Computed values

Calculations on wolframite-type ScTaO4 (space group P2/c) (-4.5% biaxial strain in the (001) plane) with BLYP yield a calculated smallest direct gap of 3.766 eV.